DFT results

crystal  symmetry  case  theory  mean distance from Si to 3 Ge neighbours (for the defect's Si, 64-site cell, one k-point) [Å]
diamond-cubic Ge  Fd-3m  In on Ge's site next to Si on Ge's site, at the measured lattice, charge -1, C3v symmetry  DFT (PBEsol)  2.382